compound	case	theory	remark	slab energy in excess of the bulk crystal and free HF at 0 K, divided by the total area of both surfaces [J m⁻²]	energy with respect to the bulk monoclinic (P21/c) phase and isolated HF at 0 K [meV per cation]
T-phase (P42/nmc) Hf₀.₅Zr₀.₅O₂ (001) film with 6 layers of metal ions and vacuum on both sides	orientation given in the axes of a 3.6 × 3.6 × 5.2 Å cell, Hf planes alternating with Zr planes, 1 HF per surface, in-plane cell area 26 Å²	r2SCAN on r2SCAN+rVV10 geometries	not checked against measurements; the film left that phase as it relaxed, and what it became depends on the search	-0.178	66.2